otherwise adsorbate-free GaAs(110) surface, reaction Al(CH3)2* → AlCH3* + CH3* (decomposition of an adsorbed fragment; the group's CH3 moves to a surface Ga atom that is bonded to its site, and its Al atom bonds to a surface As atom that is two bonds from its site) at two bonded surface atoms (Ga-CH3 and As-Al(CH3)2), 1.35 nm² cell; r²SCAN+rVV10 (remark: the surface rearranged as it relaxed); Bader charge of the reacting As atom at the transition state -1.16 e; Bader charge of the reacting Ga atom at the transition state 0.80 e; Bader charge of the reacting Al atom at the transition state 2.19 e; Bader charge of the reacting C atom at the transition state -0.47 e